DFT results

According to r2SCAN, orthorhombic PbO (Imm2) (+1.6% biaxial strain in the (001) plane, other dimensions held) (remark: doubtful: two programs disagree under PBEsol) has a maximum first-shell bond length around lead of 2.764 Å. At the r2SCAN level, orthorhombic CaPtPb2O6 (Cmmm) shows a maximum first-shell bond length around lead of 2.241 Å. According to r²SCAN+rVV10, orthorhombic Pb3SnS4 (Amm2) has a maximum first-shell bond length around lead of 2.987 Å.